DFT results

rev-vdW-DF2//r²SCAN+rVV10 gives the reaction RuEt(CO)2* + H2 → RuH(CO)2* + C2H6 on TiN(111), with a full layer of O in the places of the next N, and H on one O in three, carrying the product of O-H* + RuCpEt(CO)2 → O-RuEt(CO)2* + CpH (supercell area of 0.93 nm²) (remark: not checked against measurements; a higher saddle may lie on the way; the precursor's own reaction is doubtful) an activation barrier from the adsorbed state of 1.27 eV and an apparent activation energy relative to the separated reactants of 1.17 eV.
r²SCAN+rVV10 gives the reaction Hf(NMe2)4 → HfC8H24N4(H)* (in which the surface's O-H bond parts, with what it took from the surface in brackets; Hf(NMe2)4 = tetrakis(dimethylamido)hafnium) at a full inhibitor layer of 1,2-ethanedithiol (bound by ethanedithiol + OH* → C2H5S2* + H2O; 3.3 per nm²) on non-crystalline HfO2 with 6.7 surface OH groups per square nanometer (supercell area of 1.19 nm²) (remark: one patch of a glass that a learned potential made) a Bader charge of the reacting O atom at the transition state of -1.34 e, a Bader charge of the reacting H atom at the transition state of 0.56 e and a Bader charge of the reacting N atom at the transition state of -1.23 e.
rev-vdW-DF2//r²SCAN+rVV10 predicts that the reaction Ta(NtBu)(NMe2)3 → Ta(NtBu)(NMe2)2* + NMe2* (Ta(NtBu)(NMe2)3 = (tert-butylimido)tris(dimethylamido)tantalum) at a full inhibitor layer of butanethiol (bound by BuSH → C4H9S* + ½ H2; 6.1 per nm²) on clean (110) facet of W (supercell area of 1.48 nm²) (remark: not checked against measurements; from a constrained structure, not a true saddle) has an apparent activation energy relative to the separated reactants of 8.66 eV, an activation barrier from the adsorbed state of 9.18 eV and a ΔE‡ shift of the TS level by the inhibitor (inhibited − uninhibited, best site on each) of 12.38 eV.
transition-state theory on ωB97M-V//r²SCAN+rVV10 gives N2H4 adsorbed on a full inhibitor layer of acetic acid (bound by AcOH + OH* → C2H3O2* + H2O; 0.7 per nm²) on methyl-functionalized amorphous SiO2 (model of SiOCH) with 2.8 Si-CH3/nm² and 1.4 OH/nm² (at a gas pressure of 10 Pa, in a 1.45 nm² simulation cell) (remark: r2SCAN+rVV10 missed its lab check on layers' densities and losses; one patch of a glass that a learned potential made; the slab may have a lower form) a log10 θeq of the intact molecule at 250 °C, neglecting reactions of -9.3.
r²SCAN+rVV10 predicts that the reaction TaCl5 → TaCl4* + Cl* at a full inhibitor layer of (dimethylamino)trimethylsilane (bound by SiMe3(NMe2) → SiC5H14N* + ½ H2; 1.9 per nm²), less one molecule per cell, on bare Ru(0001) (1.57 nm² cell) (remark: an unconfirmed saddle) has a reacting Ta–Cl bond distance at the saddle point of 2.98 angstrom and a reacting Cl–Ru bond distance at the saddle point of 2.48 angstrom.
transition-state theory on r²SCAN+rVV10 predicts that triethylaluminium adsorbed on a full inhibitor layer of aniline (bound by aniline → C6H6N* + ½ H2; 5.4 per nm²), less one molecule per cell, on clean (111) facet of Cu (supercell area of 1.48 nm²) (remark: not checked against measurements; with estimated vibrations) has an activation energy for molecular desorption from the Arrhenius equation at 250 °C of 0.61 eV, a log10(A_des / s⁻¹) for molecular desorption at 250 °C of 17.5, a log10(k_des/s⁻¹) for molecular desorption at 150 °C of 10.2, a log10(k_des/s⁻¹) for molecular desorption at 250 °C of 11.6 and a log10(k_des/s⁻¹) for molecular desorption at 350 °C of 12.6.
transition-state theory on ωB97M-V//r²SCAN+rVV10 predicts that bis(acetylacetonato)dioxomolybdenum adsorbed on a full inhibitor layer of acetic acid (bound by AcOH + OH* → C2H3O2* + H2O; 5.4 per nm²), less one molecule per cell, on non-crystalline Al2O3 with 7.2 surface OH groups per square nanometer (at a gas pressure of 10 Pa, in a 1.11 nm² simulation cell) (remark: not checked against measurements; one patch of a glass that a learned potential made; the reference layer relaxed to a lower form; the slab has a lower form; with estimated vibrations) has a log10 θeq of the intact molecule at 250 °C, neglecting reactions of -2.4.
transition-state theory on r²SCAN+rVV10 gives the reaction MoF6 → MoF4* + F* + F* at a full inhibitor layer of 3-hexyne (bound by hexyne → C6H9* + ½ H2; 3.3 per nm²) on clean (110) facet of Mo (at a gas pressure of 10 Pa, in a 1.54 nm² simulation cell) (remark: not checked against measurements; from a constrained structure, not a true saddle; other bonds change too; the adsorbed precursor is ionized, so this holds only at about one per cell; the inhibitors move aside, over an unknown barrier; the product can fall back, so it assumes a further step that takes 1 s; the top is only an upper limit; the top may be a constrained point on the way into the layer; with estimated vibrations) a log10 of the net rate per site in s⁻¹ at 250 °C, ignoring competing reactions of 3.0, a log10 of the net rate per site in s⁻¹ at 400 °C, ignoring competing reactions of 1.1 and a log10 of the net rate per site in s⁻¹ at 550 °C, ignoring competing reactions of -1.3.